{"formula": "lanthanum bismuth telluride (La3Bi2Te3)", "sg": "P4/nmm", "case": "spin-orbit: if heavy", "xc": "the bands' velocities (r²SCAN, with PBEsol's spin-orbit correction)", "plasma energy in r2SCAN, with any correction for spin-orbit coupling [eV]": 3.82}